DFT results

first transition state in the aqueous oxidation of the Si-Si bond of SiH2(OH)-SiH2CH3 (a cluster model of carbon-doped silicon) by HO2⁻, 3 further explicit waters, etchant at 1 mol/L, multistep oxidation; at this point: Si-O forms; B3LYP-D4/C-PCM; distance between the central Si and the leaving Si 2.343 Å; imaginary frequency magnitude 64 cm^-1; bond-forming Si–O distance 2.271 Å; ∠(incoming group···central atom–leaving group) 81 °
prereaction complex for gas-phase formation of Pt(SiH₃)₂(CH₃)₂(CO) from Pt(CH₃)₂(CO) and Si₂H₆ by oxidative addition (OA), S = 0; ωB97X-D3(BJ); bond length d_Si–Si of the cleaving bond 2.33 Å; Mayer bond order of the breaking Si–Si bond 0.94; Pt-Si distance, shorter of the reaction's new bonds 2.44 Å; Mayer bond order (MBO) of the shorter Pt–Si bond made in the reaction 0.51; Pt···Si separation for the longer bond made in the reaction 3.21 Å; MBO of the longer Pt–Si bond formed by the reaction 0.08
the third transition state in the aqueous cleavage of the Si-Si bond of Si(OH)3-SiH3 (a cluster model of silicon) by OH⁻, 3 further explicit waters, etchant at 1 mol/L, associative path; at this point: H transfer; B3LYP-D4/C-PCM; distance between the central Si and the leaving Si 4.080 Å; imaginary frequency magnitude 1005 cm^-1
gaseous Si(SiH3)F2⁺, singlet, cation of: difluoro(silyl)silicon; ωB97X-D3(BJ); Si–Si interatomic distance 2.379 Å; Si–F distance (center to ligand) 1.548 Å; F-Si-F angle (at the central atom) 112 degrees; F-Si-Si angle (at the central atom) 124 degrees
first transition state in the aqueous cleavage of the Si-Si bond of Si(AsH2)(SiH3)(OH)-SiH3 (a cluster model of silicon with arsenic) by HF2⁻, 3 further explicit waters, etchant at 1 mol/L, associative path; at this point: Si-F forms; B3LYP-D4/C-PCM; distance between the central Si and the leaving Si 2.340 Å; imaginary frequency magnitude 118 cm^-1; bond-forming Si–F distance 2.300 Å; ∠(incoming group···central atom–leaving group) 76 °
gas-phase oxidative addition Mo(CH2CHCH2)Cp(CO) + Si2H6 → Mo(CH2CHCH2)(SiH3)2Cp(CO); ωB97X-D3(BJ); length of the broken Si–Si bond at the product geometry 4.60 Å; product-state Si–Si bond order from Mayer analysis (bond broken in the reaction) 0.00; length of the newly formed Mo–Si bond in the product 2.52 Å; Mayer bond index for the Mo-Si bond formed in the product 0.81; Hirshfeld charge at the Mo center of the product 0.32 e
the second intermediate in the aqueous cleavage of the Si-Si bond of SiH2(OH)-SiH2CH3 (a cluster model of carbon-doped silicon) by F⁻, 3 further explicit waters, etchant at 1 mol/L, associative path; at this point: with the bond broken and a new group on the center; B3LYP-D4/C-PCM; distance between the central Si and the leaving Si 4.353 Å; internuclear separation R(Si–F) of the new bond 1.631 Å; ∠(new ligand–central atom–leaving group) 109 °
first transition state in the aqueous oxidation of the Si-Si bond of SiH(GeH3)(SiH3)-SiH3 (a cluster model of SiGe) by H2O2, 3 further explicit waters, etchant at 1 mol/L, multistep oxidation; at this point: Si-O forms and 2 H transfers; B3LYP-D4/C-PCM; distance between the central Si and the leaving Si 2.357 Å; imaginary frequency magnitude 215 cm^-1
third transition state in the aqueous cleavage of the Si-Si bond of SiH2(SiH3)-SiH3 (a cluster model of silicon) by water (helped by ethylenediamine), 3 further explicit waters, etchant at 1 mol/L, associative path; at this point: H transfer; B3LYP-D4/C-PCM; distance between the central Si and the leaving Si 6.265 Å; imaginary frequency magnitude 621 cm^-1
the first transition state in the aqueous cleavage of the Si-Si bond of SiH(OSiH3)(SiH3)-SiH3 (a cluster model of silicon's native oxide) by water, 3 further explicit waters, in pure water, associative path; at this point: Si-O forms; B3LYP-D4/C-PCM; distance between the central Si and the leaving Si 2.377 Å; imaginary frequency magnitude 86 cm^-1; bond-forming Si–O distance 1.886 Å; ∠(incoming group···central atom–leaving group) 146 °
the second transition state in the aqueous oxidation of the Si-Si bond of SiH2(OH)-SiF3 (a cluster model of silicon) by HO2⁻, 3 further explicit waters, etchant at 1 mol/L, multistep oxidation; at this point: Si-O forms, Si-Si breaks, O-O breaks and 3 H transfers; B3LYP-D4/C-PCM; distance between the central Si and the leaving Si 2.445 Å; imaginary frequency magnitude 410 cm^-1; bond-forming Si–O distance 2.482 Å; ∠(incoming group···central atom–leaving group) 40 °
first transition state in the aqueous cleavage of the Si-Si bond of SiH2(SiH3)-SiH3 (a cluster model of silicon) by F⁻, 3 further explicit waters, etchant at 1 mol/L, associative path; at this point: Si-F forms; B3LYP-D4/C-PCM; distance between the central Si and the leaving Si 2.342 Å; imaginary frequency magnitude 96 cm^-1; bond-forming Si–F distance 2.167 Å; ∠(incoming group···central atom–leaving group) 79 °
second transition state in the aqueous oxidation of the Si-Si bond of SiH(SiH3)(OH)-SiH3 (a cluster model of silicon) by HO2⁻, 3 further explicit waters, etchant at 1 mol/L, multistep oxidation; at this point: Si-O forms, Si-Si breaks, O-O breaks and H transfer; B3LYP-D4/C-PCM; distance between the central Si and the leaving Si 2.511 Å; imaginary frequency magnitude 302 cm^-1
aqueous SiH2-SiH2 in the ring SiH2(SiH2)3, before any attack on the bond shown by the dash; B3LYP-D4/C-PCM; distance between the central Si and the leaving Si 2.366 Å
first intermediate in the aqueous cleavage of the Si-Si bond of SiH3-SiH3 (a cluster model of silicon) by OH⁻, 3 further explicit waters, etchant at 1 mol/L, associative path; at this point: adduct; B3LYP-D4/C-PCM; distance between the central Si and the leaving Si 2.355 Å; internuclear separation R(Si–O) of the new bond 1.913 Å; ∠(new ligand–central atom–leaving group) 94 °
the reactant complex of the gas-phase oxidative addition PtCl2(CO) + Si2H6 → Pt(SiH3)2Cl2(CO), singlet; ωB97X-D3(BJ); bond length d_Si–Si of the cleaving bond 2.33 Å; Mayer bond order of the breaking Si–Si bond 0.94; Pt-Si distance, shorter of the reaction's new bonds 2.40 Å; Mayer bond order (MBO) of the shorter Pt–Si bond made in the reaction 0.60; Pt···Si separation for the longer bond made in the reaction 3.50 Å; MBO of the longer Pt–Si bond formed by the reaction 0.00
second intermediate in the aqueous cleavage of the Si-Si bond of Si(SiH3)2(OH)-SiH3 (a cluster model of silicon) by HF2⁻, 2 further explicit waters, etchant at 1 mol/L, associative path; at this point: with the bond broken and a new group on the center; B3LYP-D4/C-PCM; distance between the central Si and the leaving Si 4.097 Å; internuclear separation R(Si–F) of the new bond 1.649 Å; ∠(new ligand–central atom–leaving group) 164 °
gas-phase reaction Ru(tmm)(CO)2 + Si(OH)3(Si(OH)3) → Ru(Si(OH)3)2(tmm)(CO)2, second reactant: a molecular model of an oxygen vacancy, which is an Si-Si bond; surface modeled: silica; tmm: trimethylenemethane; ωB97X-D3(BJ); length of the broken Si–Si bond at the product geometry 2.92 Å; product-state Si–Si bond order from Mayer analysis (bond broken in the reaction) 0.20; length of the newly formed Ru–Si bond in the product 2.41 Å; Mayer bond index for the Ru-Si bond formed in the product 0.73; Hirshfeld charge at the Ru center of the product 0.26 e
gaseous Si(SiH3)2⁻, doublet, anion of: bis(silyl)silicon; ωB97X-D3(BJ); Si-Si distance (center to ligand) 2.331 Å; Si-Si-Si angle (at the central atom) 88 degrees
the gas-phase addition MoO2Br2 + Si2H6 → MoO(SiH3O)(SiH3)Br2; ωB97X-D3(BJ); length of the broken Si–Si bond at the product geometry 4.75 Å; product-state Si–Si bond order from Mayer analysis (bond broken in the reaction) 0.00; length of the newly formed Mo–Si bond in the product 2.58 Å; Mayer bond index for the Mo-Si bond formed in the product 0.87; length of the newly formed Si–O bond in the product 1.67 Å; Mayer bond index for the Si-O bond formed in the product 0.97
gaseous Si(SiMe3)Cl2⁻, singlet, anion of: dichloro(trimethylsilyl)silicon; ωB97X-D3(BJ); Si–Si interatomic distance 2.358 Å; Si–Cl distance (center to ligand) 2.214 Å; Cl-Si-Cl angle (at the central atom) 99 degrees; Cl-Si-Si angle (at the central atom) 92 degrees
gaseous Si(SiMe3)F3, name: trifluoro(trimethylsilyl)silane; ωB97X-D3(BJ); Si–Si interatomic distance 2.326 Å; Si–F distance (center to ligand) 1.595 Å; F-Si-F angle (at the central atom) 106 degrees; F-Si-Si angle (at the central atom) 113 degrees
the second intermediate in the aqueous cleavage of the Si-Si bond of SiH(OH)2-SiH3 (a cluster model of silicon) by OH⁻, 3 further explicit waters, etchant at 1 mol/L, associative path; at this point: with the bond broken and a new group on the center; B3LYP-D4/C-PCM; distance between the central Si and the leaving Si 4.337 Å
the first intermediate in the aqueous cleavage of the Si-Si bond of SiH2(OH)-Si(GeH3)3 (a cluster model of SiGe) by HF, 3 further explicit waters, etchant at 1 mol/L, associative path; at this point: adduct; B3LYP-D4/C-PCM; distance between the central Si and the leaving Si 2.362 Å; internuclear separation R(Si–F) of the new bond 1.816 Å; ∠(new ligand–central atom–leaving group) 90 °